Calculated properties

gas-phase reaction ReBr6 → ReBr5 + Br by PBE0-D3(BJ) (remark: spin-orbit coupling is treated only roughly) => reactant Re-Br distance to the leaving group 2.433 angstrom, overall Wiberg-Mayer bond order between the leaving ligand and the rest of the complex 0.89, relaxed stretching force constant of the bond being broken 159 N/m, Bader charge of the leaving ligand in the reactant -0.30 e, bond snapping energy (electronic, unrelaxed fragments) 164 kJ mol⁻¹